DFT results

Ge-site Sb (Sb$_\text{Ge}$) (site 2 of 6) in Ge$_{3}$Si$_{2}$ (P1) (1 in every 18 substituted) was studied in r²SCAN (remark: doubtful: it includes the strain energy of another functional's geometry), where its substitution energy equals 1.1 eV. Al-site In (In$_\text{Al}$) in CoCuAl (F$\bar{4}$3m) (1 in every 8 substituted) was studied in SevenNet-l3i5 (machine-learned potential), where its substitution energy equals 0.9 eV. Within SevenNet-l3i5 (machine-learned potential), a substitutional Ag impurity (Ag$_\text{Mg}$) in alpha-Mg (1 in every 36 substituted) is found to have a substitution energy of -0.4 eV. Vanadium-site Ti (Ti$_\text{V}$) in AlB2-type VB$_{2}$ (P6/mmm) (1 in every 8 substituted) was studied in PBE+rVV10L (remark: doubtful: it includes the strain energy of another functional's geometry), where its substitution energy equals -0.9 eV. N-site Si (Si$_\text{N}$) (site 1 of 4) in GaAl$_{5}$N$_{4}$As$_{2}$ (P3m1) (1 in every 16 substituted) was studied in PBE+D3(BJ) (remark: doubtful: it includes the strain energy of another functional's geometry), where its substitution energy equals 4.1 eV. Within PET-OMat-S (machine-learned potential), In-site Cd (Cd$_\text{In}$) in InCu$_{3}$O$_{2}$ (R$\bar{3}$m) (1 in every 4 substituted) is found to have a substitution energy of 0.4 eV. Al-site Zn (Zn$_\text{Al}$) in Cu$_{2}$InAlO$_{4}$ (P$\bar{3}$m1) (1 in every 4 substituted) was studied in PET-OMat-S (machine-learned potential), where its substitution energy equals 3.6 eV. Ge-site Sb (Sb$_\text{Ge}$) in MgGe$_{2}$Br$_{6}$ (P$\bar{3}$m1) (1 in every 8 substituted) was studied in MACE-MPA-0 (machine-learned potential) (remark: doubtful: it includes the strain energy of another functional's geometry), where its substitution energy equals 1.2 eV. Ge-site Ga (Ga$_\text{Ge}$) in Ge$_{2}$As$_{2}$Te$_{5}$ (P$\bar{3}$m1) (1 in every 8 substituted) was studied in rev-vdW-DF2 (remark: doubtful), where its substitution energy equals -0.2 eV. S-site P (P$_\text{S}$) in GeSnSTe (R3m) (1 in every 7 substituted) was studied in MACE-MPA-0 (machine-learned potential), where its substitution energy equals 0.9 eV. Within r²SCAN+D3(BJ), Li-site Pb (Pb$_\text{Li}$) in antifluorite Li$_{2}$O (1 in every 16 substituted) (remark: doubtful: it includes the strain energy of another functional's geometry) is found to have a substitution energy of 7.6 eV. Sb substituting for W (site 2 of 2) in W3HfS8 (P-6m2) (1 in 9) was studied in PET-OMat-S (machine-learned potential) (remark: doubtful: it includes the strain energy of another functional's geometry), where its substitution energy equals 4.4 eV.